First-principles data

## Si(100)-(2×1) fully covered by NH2–Si–Si–H dimers, all oriented the same way within the row, etch step (*Si)2(*SiH)Si(NH2) + HF(g) + HF(g) → (*Si)(*SiH)SiF(NH2) + *SiH + HF(g) (HF breaking the Si-Si back bond, with a second HF as the proton's relay), cell area 1.18 nm²
HSE06-D3(BJ)//r2SCAN+rVV10 with a ωB97M-V cluster correction results
remark: not checked against measurements
ΔE_ads of the co-adsorbed reactant pair (negative if favorable): -1.52 eV
reaction energy ΔE_r (free reactants → free products): -0.80 eV
reaction energy from separated reactants to adsorbed products: -1.15 eV

## zincite (ZnO), technetium atom occupying a zinc lattice site, most stable geometry for each charge state
HSEsol results
remark: the spin is unsure; not checked against measurements
(3+/2+) triple donor level above the valence band: 1.17 eV
dε(+3/+2)/dP, referenced to the VBM: -37 meV/GPa
pressure derivative of the (+3/+2) level depth below the conduction-band minimum: 51 meV/GPa

## reconstructed OH-terminated amorphous Al2O3 surface with 1.8 HF/nm² added, recoil ejection of AlF2 from the surface, outward-normal kick to AlF2 (2× Al-O surface bonds, Al at −1.68 Å relative to the highest atom), 1.11 nm² cell area, 0 K, one trajectory, 18.77 eV recoil, fragment comprising the kicked atoms and ligands that remained bound to them, less any that dissociated
r2SCAN molecular dynamics results
remark: may be off, as the trajectory didn't conserve energy well; a learned potential made the glass
inward force on the departing fragment at 62.96 fs: 3.60 eV/Å
inward force on the departing fragment at 76.46 fs: 3.44 eV/Å
inward force on the departing fragment at 94.43 fs: 3.38 eV/Å
inward force on the departing fragment at 141.91 fs: -1.77 eV/Å
inward force on the departing fragment at 256.81 fs: 1.14 eV/Å

## heavily doped AlSb (F-43m) with 3.12% substitution of Sb by Si ([Si] = 5.4×10²⁰ cm⁻³), neutral dopants in a periodic supercell, lattice constants fixed at the undoped r2SCAN+rVV10 values, without SOC
LAK on r2SCAN geometries results
remark: not checked against measurements
ΔE_V on doping (host-core aligned): 0.067 eV
Bloch character retained by the valence band edge: 99 %
Si contribution to the valence band maximum: 2.1 %
doping-induced conduction band edge shift (aligned at the host cores): 0.043 eV
remaining spectral weight at the bottom of the conduction band: 100 %
Si character at the bottom of the conduction band: 0.6 %

## Mo (Im-3m), randomly placed Ir atoms on Mo sites, 3.0 per 100 lattice sites
LDA on PBEsol geometries results
electronic density of states at the Fermi energy, N(E_F): 0.69 states/(eV atom)

## MgZnO2 (Pmc21) with Ge on 12.5% of the Zn sites (2.6×10²¹ cm⁻³), ordered alloy, periodic array of neutral dopants, at the undoped r2SCAN lattice, site symmetry m, no spin-orbit coupling
HSE06 on r2SCAN geometries results
remark: not checked against measurements; the host is distorted throughout the cell; another form is close in energy, and other methods may prefer it
calculated average energy of the next-to-lowest dopant band within the band gap, referenced to the valence-band maximum: 1.85 eV
calculated lowest energy of the second-lowest impurity band in the forbidden gap, measured from the valence-band maximum: 1.48 eV
calculated E_top of the second-lowest in-gap impurity band − E_VBM: 1.95 eV
occupation fraction of the 2nd-lowest gap-state impurity band: 100 %
share on Ge of the second-lowest impurity band in the gap: 32 %
projection onto Ge's neighbours of the second-lowest in-gap impurity band: 49 %

## gallium aluminum nitride GaAl7N8 (No. 8), Li replacing Al (Li(Al)), ordered alloy, Wyckoff position 2a, coordinated by 4 N at an average distance of 1.90 Å
DD-RSH-CAM results
closest lithium–nitrogen distance, charge state -1: 1.96 angstrom
displacement of Li from the lattice site in charge state -1: 0.23 angstrom
closest lithium–nitrogen distance, charge state -2: 2.02 angstrom
displacement of Li from the lattice site in charge state -2: 0.01 angstrom

## 4H-SiC(0001) slab whose top Si atoms each carry one OH, ordered monolayer of the aminosilane C16H21NSi (O-H* + R-SiMe2(NMe2) → O-SiMe2R* + HNMe2, R = biphenyl-4-yl), molecular coverage 3.05 nm⁻², 2 per periodic cell
optB88-vdW on rev-vdW-DF2 geometries results
remark: this kind of calculation missed its lab check; on the hexagonally stacked one of this polytype's two terraces; such changes were mostly too negative; the uncoated slab has two close forms, which differ in work function
work function shift relative to the uncoated surface, from the vacuum potential step in the absence of band bending: -0.29 eV